Task: estimate the LDA result for GaInSeTe (R3m).
Answer: hole effective mass (harmonic mean over directions) 0.104 m₀, Voigt–Reuss–Hill shear modulus 16.80 GPa, polycrystalline Young's modulus (Hill) 42.16 GPa, elastic modulus C11 77.68 GPa and elastic modulus C12 22.12 GPa

Task: estimate the PBEsol result for rock-salt BaO (Fm-3m) (at 1 GPa).
Answer: hole effective mass (harmonic mean over directions) 0.949 m₀

Q: What does PBEsol give for rhombohedral double perovskite TaBiBa2O6 (uniaxially strained by +2% along [0001], zero transverse strain) (remark: doubtful)?
A: The hole effective mass (harmonic mean over directions) is 0.406 m₀.

Task: estimate the PBE+D3(BJ) result for SrBaF2Cl2 (Imma) (-1% [010] uniaxial strain).
Answer: hole effective mass (harmonic mean over directions) 1.750 m₀, E(ε) − E(0) 0.388 meV per atom and applied uniaxial stress (σ > 0 for tension) -0.575 GPa

Q: What does PBEsol give for Al4P3As (Pm) (+1.5% biaxial strain in (100), no Poisson relaxation) (remark: doubtful)?
A: The hole effective mass (harmonic mean over directions) is 0.320 m₀.

Q: What does PBE+D3(BJ) give for GaB5N3Sb3 (C2)?
A: The hole effective mass (harmonic mean over directions) is 0.264 m₀.

Q: What does r²SCAN give for InTl2SbS4 (P-42m)?
A: The hole effective mass (harmonic mean over directions) is 0.652 m₀.

Q: What does r²SCAN+D3(BJ) give for chalcopyrite ZnGeP2 (+1.5% [001] uniaxial strain)?
A: The hole effective mass (harmonic mean over directions) is 0.211 m₀.
As measured, unstrained ZnGeP2 (chalcopyrite, I-42d) has a hole mass of 0.5 m_e.

Task: estimate the rSCAN result for CuGaSiO4 (I212121) (at 3 GPa) (remark: doubtful).
Answer: hole effective mass (harmonic mean over directions) 7.864 m₀

Q: What does PBEsol give for TiZrPb2O6 (Amm2)?
A: The hole effective mass (harmonic mean over directions) is 0.546 m₀.

Task: estimate the GFN1-xTB (tight binding) result for Ti3HfO8 (P2/m) (ε_biax = -1% in the (100) plane).
Answer: hole effective mass (harmonic mean over directions) 0.923 m₀, E(ε) − E(0) 1.403 meV per atom and direction-averaged in-plane stress σip (positive for tension) -2.244 GPa

Q: What does r²SCAN give for Ge2ZrTiO6 (P4/mmm) (remark: doubtful)?
A: The hole effective mass (harmonic mean over directions) is 1.586 m₀.

Q: What does LDA give for LaPO4 (Cmcm)?
A: The hole effective mass (harmonic mean over directions) is 1.711 m₀.

Q: What does vdW-DF give for CaPbSn2O6 (Amm2) (remark: doubtful)?
A: The hole effective mass (harmonic mean over directions) is 1.832 m₀.

Q: What does SCAN give for Hf2PbSrO6 (P4/mmm) (remark: doubtful)?
A: The hole effective mass (harmonic mean over directions) is 1.489 m₀.

Q: What does PBE+D3(BJ) give for HfZrCl8 (P2) (+1.5% biaxial strain in the (001) plane, other dimensions held) (remark: doubtful)?
A: The hole effective mass (harmonic mean over directions) is 2.237 m₀.